Simulation summary

Compound, Symmetry, Theory, Average LO phonon energy [meV]
Ba2 O21 Ta6 Te2, C2/m, r²SCAN, 71
Bi2 Hf3 Ni4 Sb2, I-42m, r²SCAN, 29
strontium arsenide, Pnma, r²SCAN+rVV10 and r²SCAN, 21
Ge2 S1 Se1, R3m, r²SCAN+rVV10 and r²SCAN, 32
Ba1 Ca1 Si1, Pnma, r²SCAN, 25
barium disulfide, Immm, r²SCAN+rVV10 and r²SCAN, 24
Bi1 O3 Zn1, R3, r²SCAN, 54
Al2CO, Pna21, r²SCAN, 92
Lu2Hf2O7, C2/m, r²SCAN, 68
ilmenite-type magnesium metastannate, R-3, r²SCAN, 78
Al3 Nb1 O14 Si2 Sr3, P321, r²SCAN, 61
Mg1 S2 Zn1, R3m, r²SCAN, 46